Calculated properties

crystal	space group	functional	result
PbEuI4	C2/m	r2SCAN+rVV10	iodine 5p occupation number per atom 5.3; occupied I 5p band centre relative to the VBM -3.74 eV
Bi₂InBa	P4/mmm	r2SCAN+rVV10	barium 5p occupation number per atom 6.0; occupied Ba 5p band center relative to the Fermi level -13.67 eV; indium 5s occupation number per atom 1.7; occupied In 5s band center relative to the Fermi level -4.71 eV; indium 5p occupation number per atom 1.8; bismuth 6s occupation number per atom 1.8
MnTa4S8	P63/mmc	DFT-r2SCAN	manganese 3d occupation number per atom 5.3; occupied Mn 3d band center relative to the Fermi level -3.32 eV; tantalum 5d occupation number per atom 3.9; sulfur 3p occupation number per atom 4.5; occupied S 3p band center relative to the Fermi level -3.88 eV
AlCaSr₂O₄F	Fmmm	DFT-r2SCAN	aluminum 3p occupation number per atom 0.7; occupied Al 3p band centre relative to the VBM -2.66 eV; oxygen 2p occupation number per atom 5.3; occupied O 2p band centre relative to the VBM -1.67 eV; fluorine 2p occupation number per atom 5.8; occupied F 2p band centre relative to the VBM -4.58 eV
TiRbP₂O₇	P2₁/c	r2SCAN+U	rubidium 4p occupation number per atom 6.0; occupied Rb 4p band centre relative to the VBM -10.79 eV; titanium 3d occupation number per atom 2.0; occupied Ti 3d band centre relative to the VBM -3.25 eV; phosphorus 3p occupation number per atom 1.0; occupied P 3p band centre relative to the VBM -7.37 eV
GaCdDy	P6̄2m	DFT-r2SCAN	dysprosium 5d occupation number per atom 2.2; occupied Dy 5d band center relative to the Fermi level -2.27 eV; cadmium 4d occupation number per atom 9.9; occupied Cd 4d band center relative to the Fermi level -9.44 eV; gallium 4s occupation number per atom 1.3; occupied Ga 4s band center relative to the Fermi level -6.64 eV
Ga₃ZnCa₃Ge₂	P6̄2m	DFT-r2SCAN	germanium 4s occupation number per atom 1.5; occupied Ge 4s band center relative to the Fermi level -8.51 eV; germanium 4p occupation number per atom 3.5; occupied Ge 4p band center relative to the Fermi level -2.45 eV
Ni2PuO6	Pnnm	r2SCAN+U	nickel 3d occupation number per atom 8.1; occupied Ni 3d band center relative to the Fermi level -3.39 eV; plutonium 6d occupation number per atom 1.6; occupied Pu 6d band center relative to the Fermi level -4.51 eV; plutonium 5f occupation number per atom 4.7; occupied Pu 5f band center relative to the Fermi level -2.36 eV
InY₂Ge	P2₁/m	DFT-r2SCAN	germanium 4s occupation number per atom 1.3; occupied Ge 4s band center relative to the Fermi level -8.52 eV; germanium 4p occupation number per atom 3.1; occupied Ge 4p band center relative to the Fermi level -2.38 eV
Y3ZnGe3	C2/m	DFT-r2SCAN	yttrium 4d occupation number per atom 2.2; occupied Y 4d band center relative to the Fermi level -2.24 eV; zinc 3d occupation number per atom 9.9; occupied Zn 3d band center relative to the Fermi level -7.83 eV; germanium 4s occupation number per atom 1.4; occupied Ge 4s band center relative to the Fermi level -8.87 eV
CsCo2Se2	I4/mmm	DFT-r2SCAN	cesium 5p occupation number per atom 6.0; occupied Cs 5p band centre relative to the VBM -9.78 eV; cobalt 3d occupation number per atom 7.7; occupied Co 3d band centre relative to the VBM -2.51 eV; selenium 4p occupation number per atom 4.9; occupied Se 4p band centre relative to the VBM -3.96 eV
SnSc₄Te₃	I4/mmm	r2SCAN+rVV10	scandium 3d occupation number per atom 1.9; occupied Sc 3d band center relative to the Fermi level -2.73 eV; tin 5s occupation number per atom 1.5; occupied Sn 5s band center relative to the Fermi level -7.85 eV; tin 5p occupation number per atom 3.4; occupied Sn 5p band center relative to the Fermi level -2.20 eV
CuAu3Te2	R-3m	r2SCAN+rVV10	copper 3d occupation number per atom 9.8; occupied Cu 3d band centre relative to the VBM -1.76 eV; gold 5d occupation number per atom 9.7; occupied Au 5d band centre relative to the VBM -3.48 eV; tellurium 5s occupation number per atom 1.8; occupied Te 5s band centre relative to the VBM -11.38 eV
TbPS4	I41/acd	DFT-r2SCAN	terbium 5d occupation number per atom 1.7; phosphorus 3p occupation number per atom 2.8; sulfur 3p occupation number per atom 4.6; occupied S 3p band centre relative to the VBM -2.29 eV
CoK₆F₈	R3̄m	r2SCAN+U	potassium 3p occupation number per atom 6.0; occupied K 3p band centre relative to the VBM -12.06 eV; cobalt 3d occupation number per atom 7.1; occupied Co 3d band centre relative to the VBM -2.10 eV; fluorine 2p occupation number per atom 5.8; occupied F 2p band centre relative to the VBM -3.00 eV
Cu2CdGeTe3Se	Cm	r2SCAN+rVV10	copper 3d occupation number per atom 9.8; occupied Cu 3d band centre relative to the VBM -2.37 eV; cadmium 4d occupation number per atom 10; occupied Cd 4d band centre relative to the VBM -9.14 eV; germanium 4s occupation number per atom 1.5; occupied Ge 4s band centre relative to the VBM -9.74 eV
CdBa₂S₂I₂	I4/mmm	r2SCAN+rVV10	barium 5p occupation number per atom 6.0; occupied Ba 5p band centre relative to the VBM -13.76 eV; cadmium 4d occupation number per atom 10; occupied Cd 4d band centre relative to the VBM -8.93 eV; sulfur 3p occupation number per atom 5.4; occupied S 3p band centre relative to the VBM -2.69 eV
RbUSe2F	P21/m	r2SCAN+rVV10	rubidium 4p occupation number per atom 6.0; occupied Rb 4p band centre relative to the VBM -10.98 eV; uranium 6d occupation number per atom 1.8; occupied U 6d band centre relative to the VBM -3.28 eV; uranium 5f occupation number per atom 2.8; occupied U 5f band centre relative to the VBM -0.96 eV
Li2O2	P-62m	DFT-r2SCAN	oxygen 2p occupation number per atom 4.7; occupied O 2p band centre relative to the VBM -3.62 eV
IrLaSe₃	Pnma	DFT-r2SCAN	lanthanum 5d occupation number per atom 1.8; lanthanum 4f occupation number per atom 0.2; occupied La 4f band centre relative to the VBM -2.07 eV; iridium 5d occupation number per atom 7.7; occupied Ir 5d band centre relative to the VBM -2.76 eV; selenium 4p occupation number per atom 4.4
Ba12Ag6Ga	Im-3	DFT-r2SCAN	gallium 4p occupation number per atom 3.5; occupied Ga 4p band center relative to the Fermi level -0.51 eV
MoCuF₆	I4/mmm	r2SCAN+U	copper 3d occupation number per atom 9.1; occupied Cu 3d band centre relative to the VBM -2.36 eV; molybdenum 4d occupation number per atom 3.4; occupied Mo 4d band centre relative to the VBM -3.78 eV; fluorine 2p occupation number per atom 5.6; occupied F 2p band centre relative to the VBM -4.38 eV
Tl4Sn5Sb8Se24	C2/m	r2SCAN+rVV10	antimony 5s occupation number per atom 1.9; occupied Sb 5s band center relative to the Fermi level -8.55 eV; antimony 5p occupation number per atom 2.5; selenium 4p occupation number per atom 4.5; occupied Se 4p band center relative to the Fermi level -2.86 eV
Ir₃Ni	Cmmm	DFT-r2SCAN	nickel 3d occupation number per atom 8.7; occupied Ni 3d band center relative to the Fermi level -2.34 eV; iridium 5d occupation number per atom 7.9; occupied Ir 5d band center relative to the Fermi level -3.69 eV